DFT-r2SCAN predicts that RbKAg$_{2}$Se$_{2}$ (space group P4mm, no. 99) has an E$_{f}$ of -0.79 eV/atom.